{"compound": "gaseous GeH(SiH3)", "system": "name: hydrido(silyl)germanium", "method": "G0W0@ωB97X-D3(BJ)//ωB97X-D3(BJ)", "binding energy of occupied level 1 (counted from the highest, with levels of like energy grouped) [eV]": 8.8, "binding energy of occupied level 2 (counted from the highest, with levels of like energy grouped) [eV]": 10.7, "binding energy of occupied level 3 (counted from the highest, with levels of like energy grouped) [eV]": 12.5, "binding energy of occupied level 4 (counted from the highest, with levels of like energy grouped) [eV]": 16.2, "binding energy of occupied level 5 (counted from the highest, with levels of like energy grouped) [eV]": 18.3}
{"compound": "gaseous MoF5(NHMe)", "system": "name: pentafluoro(methylamido)molybdenum", "method": "G0W0@ωB97X-D3(BJ)//ωB97X-D3(BJ)", "remark": "not checked against measurements", "binding energy of occupied level 1 (counted from the highest, with levels of like energy grouped) [eV]": 11.3, "binding energy of occupied level 2 (counted from the highest, with levels of like energy grouped) [eV]": 13.7, "binding energy of occupied level 3 (counted from the highest, with levels of like energy grouped) [eV]": 14.0, "binding energy of occupied level 4 (counted from the highest, with levels of like energy grouped) [eV]": 14.3, "binding energy of occupied level 5 (counted from the highest, with levels of like energy grouped) [eV]": 14.9, "binding energy of occupied level 6 (counted from the highest, with levels of like energy grouped) [eV]": 14.9}
{"compound": "gaseous SiMe(OEt)3", "system": "name: triethoxy(methyl)silane", "method": "G0W0@ωB97X-D3(BJ)//ωB97X-D3(BJ)", "binding energy of occupied level 1 (counted from the highest, with levels of like energy grouped) [eV]": 10.4, "binding energy of occupied level 2 (counted from the highest, with levels of like energy grouped) [eV]": 10.9, "binding energy of occupied level 3 (counted from the highest, with levels of like energy grouped) [eV]": 11.3, "binding energy of occupied level 4 (counted from the highest, with levels of like energy grouped) [eV]": 11.8, "binding energy of occupied level 5 (counted from the highest, with levels of like energy grouped) [eV]": 12.4, "binding energy of occupied level 6 (counted from the highest, with levels of like energy grouped) [eV]": 13.3}
{"compound": "gaseous TiF2(NH2)", "system": "name: amidodifluorotitanium", "method": "G0W0@ωB97X-D3(BJ)//ωB97X-D3(BJ)", "remark": "not checked against measurements", "binding energy of occupied level 1 (counted from the highest, with levels of like energy grouped) [eV]": 8.5, "binding energy of occupied level 2 (counted from the highest, with levels of like energy grouped) [eV]": 10.6, "binding energy of occupied level 3 (counted from the highest, with levels of like energy grouped) [eV]": 13.7, "binding energy of occupied level 4 (counted from the highest, with levels of like energy grouped) [eV]": 14.6, "binding energy of occupied level 5 (counted from the highest, with levels of like energy grouped) [eV]": 14.9, "binding energy of occupied level 6 (counted from the highest, with levels of like energy grouped) [eV]": 15.2}
{"compound": "gaseous HfCp(NH2)3", "system": "name: triamido(cyclopentadienyl)hafnium", "method": "G0W0@ωB97X-D3(BJ)//ωB97X-D3(BJ)", "remark": "not checked against measurements", "binding energy of occupied level 1 (counted from the highest, with levels of like energy grouped) [eV]": 8.7, "binding energy of occupied level 2 (counted from the highest, with levels of like energy grouped) [eV]": 9.1, "binding energy of occupied level 3 (counted from the highest, with levels of like energy grouped) [eV]": 9.3, "binding energy of occupied level 4 (counted from the highest, with levels of like energy grouped) [eV]": 9.6, "binding energy of occupied level 5 (counted from the highest, with levels of like energy grouped) [eV]": 12.1, "binding energy of occupied level 6 (counted from the highest, with levels of like energy grouped) [eV]": 12.3}
{"compound": "gaseous SiClBrI", "system": "name: bromochloroiodosilyl radical", "method": "G0W0@ωB97X-D3(BJ)//ωB97X-D3(BJ)", "remark": "not checked against measurements", "binding energy of occupied level 1 (counted from the highest, with levels of like energy grouped) [eV]": 8.8, "binding energy of occupied level 2 (counted from the highest, with levels of like energy grouped) [eV]": 10.3, "binding energy of occupied level 3 (counted from the highest, with levels of like energy grouped) [eV]": 10.6, "binding energy of occupied level 4 (counted from the highest, with levels of like energy grouped) [eV]": 11.4, "binding energy of occupied level 5 (counted from the highest, with levels of like energy grouped) [eV]": 11.8, "binding energy of occupied level 6 (counted from the highest, with levels of like energy grouped) [eV]": 11.9}
{"compound": "gaseous AlF2Cl", "system": "name: chlorodifluoroaluminium", "method": "G0W0@ωB97X-D3(BJ)//ωB97X-D3(BJ)", "binding energy of occupied level 1 (counted from the highest, with levels of like energy grouped) [eV]": 12.9}
{"compound": "gaseous Se2", "system": "name: diselenium", "method": "G0W0@ωB97X-D3(BJ)//ωB97X-D3(BJ)", "remark": "not checked against measurements", "binding energy of occupied level 1 (counted from the highest, with levels of like energy grouped) [eV]": 9.0, "binding energy of occupied level 2 (counted from the highest, with levels of like energy grouped) [eV]": 10.4, "binding energy of occupied level 3 (counted from the highest, with levels of like energy grouped) [eV]": 11.9, "binding energy of occupied level 4 (counted from the highest, with levels of like energy grouped) [eV]": 12.0, "binding energy of occupied level 5 (counted from the highest, with levels of like energy grouped) [eV]": 12.7, "binding energy of occupied level 6 (counted from the highest, with levels of like energy grouped) [eV]": 18.4}
{"compound": "gaseous Al(NMe2)2", "system": "name: bis(dimethylamido)aluminium", "method": "G0W0@ωB97X-D3(BJ)//ωB97X-D3(BJ)", "remark": "not checked against measurements", "binding energy of occupied level 1 (counted from the highest, with levels of like energy grouped) [eV]": 7.6, "binding energy of occupied level 2 (counted from the highest, with levels of like energy grouped) [eV]": 8.2, "binding energy of occupied level 3 (counted from the highest, with levels of like energy grouped) [eV]": 8.4, "binding energy of occupied level 4 (counted from the highest, with levels of like energy grouped) [eV]": 8.7, "binding energy of occupied level 5 (counted from the highest, with levels of like energy grouped) [eV]": 11.6, "binding energy of occupied level 6 (counted from the highest, with levels of like energy grouped) [eV]": 12.7}